Calculated properties

Calculations on the reaction CH2CH(CH2)O* → CH2CH(CH)O* + H* on Pt(111) with harmonic transition-state theory on rev-vdW-DF2 (remark: this method missed its lab check on barriers) yield a log10 of the rate constant of the forward reaction in s⁻¹ at 200 °C of 3.0, a log10 of the rate constant of the forward reaction in s⁻¹ at 300 °C of 4.8, a log10 of the rate constant of the forward reaction in s⁻¹ at 400 °C of 6.0 and a log10 of the reverse rate constant in s⁻¹ at 300 °C, per site at unit coverages of 8.3.

With HISS + one-dimensional multiphonon theory with HSE06 coupling, we obtain for a vacancy of Zr in ZrSiO4 (I41/amd) (net spin 0 μB at charge -2 and 1 μB at charge -3) (remark: a lower electronic state was found; one charge is never the lowest (negative U); the carrier changes its orbital on the way; one vibration describes it poorly; such values missed their lab check badly, and real capture can be far faster) a hole trapping cross-section at room temperature, direct multiphonon mechanism, trap charge -3 before capture of 4.5e-18 cm².

Calculations on Fe_5 cluster on monolayer MoTe<sub>2</sub> (most stable of the structures adsorbed flat) with r2SCAN+rVV10 (remark: the flat form isn't level) yield a shortest intracluster Fe–Fe distance of 2.33 Å, a nearest-neighbour distance to surface Te of 2.56 Å, a q<sub>B</sub>(cluster) of 0.78 e, a cluster net spin magnetic moment from Hirshfeld analysis of 15.9 μB and a metal–support adhesion energy of the whole cluster, with the free cluster held in its adsorbed shape (positive if bound) of 3.72 eV.

Calculations on Pca2_1 ZrO<sub>2</sub>:Mg with 3.12% Mg on the cation sublattice and 1.56% compensating plus 3.12% uncompensated V_O on the O sublattice (cell and ions relaxed to zero stress, single Zr<sub>31</sub>MgO<sub>61</sub> SQS cell) with DFT (r2SCAN) (remark: not checked against measurements) yield an orientationally averaged static dielectric constant, clamped cell of 27.4, a direction-averaged optical permittivity of 5.34, a static relative permittivity ε<sub>r</sub> along the long axis a at constant strain of 22.3, a static dielectric constant along b at fixed strain of 28.7 and a static dielectric constant parallel to the polarization axis c at constant strain of 31.1.

With r2SCAN on HSE06 geometries, we obtain for the Al<sub>Si</sub>–Si<sub>Hf</sub> pair in hafnium orthosilicate (HfSiO<sub>4</sub>) (I4<sub>1</sub>/amd) (charge -2, spin 1/2, about C1 symmetry, nucleus: O with 2 Si at 1.65 to 1.76 Å and 1 Hf at 2.35 Å, 1.76 Å from the atom with the most spin) an electric quadrupole interaction constant eQV_zz/h of O-17 of -4.63 MHz and a site spin magnetisation (Voronoi-cell integration) of 0.050 electrons.

With LC-ωPBE-D3(BJ)/SMD//B3LYP-D4, we obtain for the aqueous In–As oxidation reaction between H<sub>2</sub>O<sub>2</sub> and the In(OH)<sub>2</sub>(H<sub>2</sub>O)–AsH<sub>2</sub> molecular cluster model of InAs (microsolvated with 1 extra H2O, 1 mol·L⁻¹ etchant, oxidation in several steps) (remark: this method missed its lab check; includes the metal's uptake of water; the metal may hold too few waters) a free energy of the product complex with respect to the isolated reactants at 25 °C of -266.2 kJ/mol.

With HSE06+D3(BJ)//r2SCAN+rVV10, we obtain for one adsorbed gold atom on a dimerized Ge(100)-(2×1) surface whose dimer atoms each carry a single hydrogen atom (remark: the same calculation in r2SCAN+rVV10 missed its lab check on metal adatoms; the adatom is metastable, as it's lower once it enters or rearranges the surface) an E<sub>ads</sub> (vs. isolated atom, negative = bound) of -2.019 eV.

With DFT-LDA, we obtain for a rocksalt MgO/CaO (111) superlattice (R-3m symmetry, 3/1 cation layers per period, zero-stress geometry, a ≤ b ≤ c in pseudocubic notation, single-domain state at constant strain and 0 K) (remark: not checked against measurements; r2SCAN+rVV10 misses the rise in permittivity seen in real (Be,Mg)O films) a mean static dielectric constant ε<sub>0</sub> of 11.3, a static dielectric constant along the stacking direction of 11.4, a total (electronic + ionic) dielectric constant along a of 11.3, a static dielectric constant along b of 11.3 and a c-axis static dielectric constant of 11.3.

Calculations on MeOH adsorbed on hydroxylated MgO(111), with 13.1 bridging OH per nm² (intact molecule, surface coverage 1.09 nm^-2) with RPBE-D3//r2SCAN+rVV10 (remark: not checked against measurements) yield an adsorption energy (negative if bound) of -0.60 eV.

Calculations on a P<sub>In</sub> center in IGZO (ZnInGaO<sub>4</sub>) (R3m) (ordered model, q = +2, n<sub>def</sub> = 1×10²⁰ cm⁻³, without phonon-carrier scattering) with r2SCAN + T-matrix and Boltzmann transport (remark: this method missed its lab check on dopants that give free carriers; the defect's scattering is probably a little low; the real, disordered material conducts heat much less well) yield a lattice thermal conductivity along the c axis at room temperature of 14.3 W/(m·K).

With r2SCAN+rVV10//rev-vdW-DF2, we obtain for the reaction CH2OH* → CHOH* + H* on Si/Ti-terminated C54-TiSi2(131) (axes a < b < c) (remark: the same calculation in rev-vdW-DF2 missed its lab check) an activation barrier relative to the adsorbed reactant of 0.97 eV.

With HSE06 on r2SCAN geometries, we obtain for an H atom (neighbours Ga at 1.58 Å (which has 3 O), Ga at 1.75 Å (3 O); nearest O at 2.37 and 2.58 Å) at an O vacancy holding one H (charge +1; as H on metal; the missing O was bonded to 3 Ga; nearest metals Ga at 1.5 Å, Ga at 1.9 Å, Ga at 3.4 Å, Ga at 3.6 Å and Ga at 3.6 Å) in amorphous In-Ga mixed oxide with a molar In-to-Ga ratio of 1:5 (remark: such values missed their lab check, which had only other elements; a learned potential made the glass; includes a lasting rearrangement of the glass) a ²H quadrupole coupling constant C_Q of 0.099 MHz and an asymmetry η<sub>Q</sub> of the quadrupole coupling tensor of 0.19.

With one-shot HSE06 on r2SCAN+rVV10 orbitals and geometries, we obtain for an unsupported (010) nanosheet comprising 6 cationic layers of orthorhombic Pca21-ZrO<sub>2</sub> (polar along c, bare 2×1 cell, Ge-doped (1 Ge for Zr per 54 Å² cell), dopants in the innermost layers) (remark: not checked against measurements; the k-mesh can miss a band edge) an ionisation potential referenced to the higher of the two faces' vacuum levels of 8.81 eV, an ionisation potential referenced to the lower of the two faces' vacuum levels of 8.62 eV, an electron affinity of the surface with the higher vacuum level of 3.87 eV, a χ (surface with lower E<sub>vac</sub>) of 3.68 eV and a computed band gap (counting any surface states) of 4.9 eV.

With RPBE ΔSCF on r2SCAN+rVV10 geometries, we obtain for a C atom (bonded to H, C and S, and to Ta of the surface; one of 2 alike) of intact adsorbed thiophene on clean c-TaN(100) with a distorted structure (adsorbed at an areal density of 0.65/nm²) (remark: its lab check passed, but had no case like this; the thin slab distorts; the surface is metastable, as it has a lower form; the slab is probably too thin, so it may be 0.4 eV off) a C 1s binding energy (referenced to the Fermi level, calibrated to one measured line) of 284.62 eV.

Calculations on an O atom (of a hydroxyl; neighbours Ga at 1.85 Å (which has 4 O), In at 2.21 Å (6 O); H at 1.000 Å; 1.0 Å from the defect) at interstitial H (charge +1; as a hydroxyl; nearest metals Ga at 2.4 Å, In at 2.6 Å, In at 2.9 Å, Zn at 3.0 Å and Ga at 3.1 Å) in amorphous In-Ga-Zn-O (In:Ga:Zn = 2:3:1) (1 eV broadening, energies calibrated against the measured ZnO peak) with r2SCAN with a full core hole (remark: not checked against measurements; a learned potential made the glass; includes a lasting rearrangement of the glass) yield an O K-edge XANES peak height (absolute cross section, peak 1 of 3) of 0.82 Mb, an O K-edge absorption cross section at the 2nd of 3 peaks of 1.29 Mb and an O K-edge absorption cross section at the 3rd of 3 peaks of 0.55 Mb.

With DD-PBE0 on HSE06 geometries, we obtain for the Mg<sub>C</sub>–Sn<sub>C</sub> pair in carbon (C) (Fd-3m) (charge -1, spin 1/2, about C1 symmetry, nucleus: Mg with 9 C at 1.82 to 2.07 Å and 1 Sn at 2.30 Å, part of the defect, 1.82 Å from the atom with the most spin) a site spin magnetisation (Voronoi-cell integration) of 0.016 electrons.

With DFT (r2SCAN), we obtain for a Ga atom (bonded to 4 O; 3.36 Å from the defect) at interstitial H (charge -1; as H on metal; nearest metals Zn at 1.6 Å, Zn at 1.8 Å, Zn at 2.6 Å, Ga at 2.9 Å and Ga at 3.4 Å) in amorphous In-Ga-Zn-O (In:Ga:Zn = 1:3:6) (remark: not checked against measurements; a learned potential made the glass; usually not the lowest form at this charge; includes a lasting rearrangement of the glass; without the cell's charged background, about 0.2 eV higher per unit of positive charge; with the core hole its sign may differ) an initial-state chemical shift of the Ga 1s binding energy from its mean in the defect-free film of 0.07 eV and a change in the atom's initial-state Ga 1s binding energy on introducing the defect of 0.03 eV.

Calculations on a C atom (bonded to 3 H and Al; one of 2 alike) of intact adsorbed AlHMe2 on clean TiN(100) slab (adsorbed at an areal density of 0.86/nm²) with RPBE ΔSCF on r2SCAN+rVV10 geometries (remark: not checked against measurements; the hole is probably overscreened in this small cell) yield a core-level C 1s binding-energy shift (relative to C bonded to 3 H and Al in gaseous AlHMe2, after adding the adsorbate-free surface's work function) of -2.44 eV.

Calculations on an O atom (bonded to 3 In and 1 Ga at 1.98 to 2.53 Å) in amorphous In-Ga mixed oxide with a molar In-to-Ga ratio of 2:1 (pristine, quenched model 3) with r2SCAN with semicore states (remark: such values missed their lab check; a learned potential made the glass) yield an oxygen-17 quadrupolar coupling C_Q of 3.87 MHz.

With PBE0-D3(BJ) on r2SCAN+rVV10 geometries, we obtain for the reaction Zr-O + H2S → Zr-SH + H-O of one molecule with one Zr-O bond in non-crystalline ZrO<sub>2</sub> (a single bond of length 2.23 Å selected for low TS energy, target Zr bound to 6 O, departing O bound to 4 Zr at 96°, 100° and 121° from the bond) (remark: the same calculation in r2SCAN+rVV10 missed its lab check on reaction energies; a learned potential made the glass; other bonds change too; the search is unsure in glasses with a metal; the attacked bond doesn't fully break) an energy of the product minus that of the free molecule plus the empty glass of 0.14 eV.

With DFT (r2SCAN), we obtain for Rh on Zr's site in HfZrO4 (P21) (an ordered alloy) (remark: the spin is unsure) a number of unpaired electrons (q = +3) of 2, a number of unpaired electrons (q = +2) of 3, a number of unpaired electrons (q = +1) of 2, a number of unpaired electrons (q = 0) of 1, a number of unpaired electrons (q = -1) of 0.0 and a number of unpaired electrons (q = -2) of 1.

Calculations on an excess Rh atom in non-crystalline Y<sub>2</sub>Si<sub>2</sub>O<sub>7</sub> (total charge +1, E<sub>F</sub> halfway between the band edges, sample mean over cells with the metal at each cell's lowest-energy site) with r2SCAN+rVV10 on r2SCAN geometries (remark: not checked against measurements; a learned potential made the glass) yield a dissolution energy relative to bulk Rh of 2.30 eV and a dissolution energy with respect to a free Rh atom of -3.49 eV.

Calculations on the ligand transfer F* + Al(C2H5)3 → C2H5* + AlF(C2H5)2, which hands C2H5 to a top Al atom (originally bonded to 2 O and 2 F) on F-covered amorphous Al<sub>2</sub>O<sub>3</sub> (7.2 F atoms/nm²) (surface area of 1.11 nm² per cell) with r2SCAN+rVV10 (remark: one patch of a glass that a learned potential made; the surface is metastable, as it has a lower form) yield an atomic charge of the reacting F atom at the transition state from Bader analysis of -0.93 e and an atomic charge of the reacting C atom at the transition state from Bader analysis of -0.71 e.

With r2SCAN+rVV10, we obtain for tetragonal P42/nmc ZrO<sub>2</sub> with La substituting 6.25% of the cation sites and charge-compensating vacancies on 1.56% of the O sites (epitaxially strained to the (111) plane of the polar phase at -2% biaxial strain, in its own lowest-energy orientation, single Zr<sub>30</sub>La<sub>2</sub>O<sub>63</sub> SQS) (remark: this method missed its lab check) an energy difference from the polar Pca2_1 film, E − E<sub>film</sub>(Pca2_1) of -25.6 meV per formula unit.